Calculations on Pt substituting for Cu (site 2 of 5) in Al11Cu5 [P4mm, No. 99] (20% Pt substitution) with TASK yield a density of states within about 0.4 eV of the Fermi energy of 0.316 states/eV per atom.

Calculations on Pd2Au8Ag [C2/m] with HISS yield a density of states within about 0.4 eV of the Fermi energy of 0.227 states/eV per atom.

Calculations on a neutral Ba vacancy in BaNi3Zn2 [P6/mmm, No. 191] (36-atom supercell) with PBEsol yield a density of states within about 0.4 eV of the Fermi energy of 0.594 states/eV per atom.

Calculations on a neutral Ni interstitial in Y2Ni4ZnAs3 [P-4m2] (30-atom cell) with HSE06 yield a density of states within about 0.4 eV of the Fermi energy of 0.341 states/eV per atom.